Calculated properties

With r2SCAN+rVV10, we obtain for an antiparallel bilayer of Bi2Te3 sliding from AbCaB CbAcB to AbCaB AcBaC stacking (sites lettered from the bottom, anions in capitals) (remark: not checked against measurements) a second-order 2D elastic constant C11 of a single sheet of 61.5 N/m and a second-order 2D elastic constant C12 of a single sheet of 16.1 N/m.